{"formula": "In4Ni3Sn", "sg": "P4mm", "xc": "rev-vdW-DF2", "remark": "doubtful: it includes the strain energy of another functional's geometry", "formation energy from the elements [eV per atom]": -0.07}
{"formula": "Al3As5In5Sb3", "sg": "R3m", "xc": "DFT (PBEsol)", "formation energy from the elements [eV per atom]": -0.16}
{"formula": "Ba6O15Pd5", "sg": "R32", "xc": "r2SCAN meta-GGA", "formation energy from the elements [eV per atom]": -1.73}
{"formula": "Co5Ru4", "sg": "I4/mmm", "xc": "r2SCAN meta-GGA", "formation energy from the elements [eV per atom]": 0.19}
{"formula": "BaO8P2Te", "sg": "C2/m", "xc": "MS0", "formation energy from the elements [eV per atom]": -2.31}
{"formula": "Ti2Pd3", "sg": "Cmcm", "xc": "PET-OMat-S (machine-learned potential)", "formation energy from the elements [eV per atom]": -0.61}
{"formula": "germanium dioxide", "sg": "I41/amd", "xc": "DFT (PBEsol)", "remark": "doubtful: two programs disagree under PBEsol", "formation energy from the elements [eV per atom]": -1.67, "experiment": "GeO2 (phase not stated): formation enthalpy -2.004 eV/atom (298 K)"}
{"formula": "Pd3NiGe4", "sg": "Pm", "xc": "DFT (PBEsol)", "formation energy from the elements [eV per atom]": -0.46}
{"formula": "AuIn3Rh4", "sg": "P4/mmm", "xc": "DFT (PBEsol)", "formation energy from the elements [eV per atom]": -0.31}
{"formula": "NbMo", "sg": "Imm2", "xc": "DFT (PBEsol)", "formation energy from the elements [eV per atom]": -0.10}
{"formula": "RuTa2W2", "sg": "I4/mmm", "xc": "PET-OMat-S (machine-learned potential)", "formation energy from the elements [eV per atom]": -0.22}
{"formula": "MoPt2Se3Te3", "sg": "P3m1", "xc": "PET-OMat-S (machine-learned potential)", "remark": "doubtful: it includes the strain energy of another functional's geometry", "formation energy from the elements [eV per atom]": -0.26}
{"formula": "AlHfTi2N4", "sg": "P2/m", "xc": "DFT (PBEsol)", "formation energy from the elements [eV per atom]": -1.70}
{"formula": "AgLuO2", "sg": "P63/mmc", "xc": "r2SCAN meta-GGA", "formation energy from the elements [eV per atom]": -2.50}
{"formula": "Sb2Sr", "sg": "P21/m", "xc": "PET-OMAD-S (machine-learned potential)", "formation energy from the elements [eV per atom]": -0.71}
{"formula": "Cd4S3Se3Sn2", "sg": "Cm", "xc": "MACE-MPA-0 (machine-learned potential)", "formation energy from the elements [eV per atom]": -0.46}
{"formula": "GeH6Mg", "sg": "R-3", "xc": "SevenNet-l3i5 (machine-learned potential)", "formation energy from the elements [eV per atom]": 0.16}
{"formula": "HgPbTe3Zn", "sg": "I4mm", "xc": "HSE06 hybrid DFT", "remark": "doubtful: it includes the strain energy of another functional's geometry", "formation energy from the elements [eV per atom]": -0.20}
{"formula": "Cd2Hg4Se3S3", "sg": "P1", "xc": "r2SCAN meta-GGA", "remark": "doubtful", "formation energy from the elements [eV per atom]": -0.39}
{"formula": "CeMgNi2P2", "sg": "P-3m1", "xc": "PET-OMat-S (machine-learned potential)", "formation energy from the elements [eV per atom]": -0.92}
{"formula": "Ir4SiZn3", "sg": "I4/mmm", "xc": "PET-MAD-S 1.6 (machine-learned potential)", "formation energy from the elements [eV per atom]": -0.39}
{"formula": "AlMn2Sn", "sg": "P4/mmm", "xc": "r2SCAN meta-GGA", "remark": "doubtful: it relaxed to a cell whose proportions differ from the given one's by over 8%", "formation energy from the elements [eV per atom]": 0.02}
{"formula": "CdS2Te2Zn3", "sg": "R3m", "xc": "r2SCAN meta-GGA", "formation energy from the elements [eV per atom]": -0.65}
{"formula": "C4V4Zr", "sg": "I4/m", "xc": "PET-MAD-S 1.6 (machine-learned potential)", "formation energy from the elements [eV per atom]": -0.69}
{"formula": "La3Au2", "sg": "I4/mmm", "xc": "OFR2", "formation energy from the elements [eV per atom]": -0.64}
{"formula": "BaCaIr3Rh", "sg": "R-3m", "xc": "LAK", "remark": "doubtful: it includes the strain energy of another functional's geometry", "formation energy from the elements [eV per atom]": -0.29}
{"formula": "Zn2Si2As3P", "sg": "C2", "xc": "N12", "formation energy from the elements [eV per atom]": -0.20}
{"formula": "SnSTe", "sg": "I212121", "xc": "revTPSS", "remark": "doubtful: it includes the strain energy of another functional's geometry", "formation energy from the elements [eV per atom]": -0.24}
{"formula": "FeKO3", "sg": "R-3", "xc": "DFT (PBEsol)", "formation energy from the elements [eV per atom]": -1.37}
{"formula": "Mn2AlInN", "sg": "P4/mmm", "xc": "SevenNet-l3i5 (machine-learned potential)", "formation energy from the elements [eV per atom]": -0.17}
{"formula": "AgAsCa", "sg": "P-6m2", "xc": "r2SCAN meta-GGA", "formation energy from the elements [eV per atom]": -0.79}
{"formula": "TlIBr6", "sg": "P-1", "xc": "r2SCAN meta-GGA", "formation energy from the elements [eV per atom]": -0.46}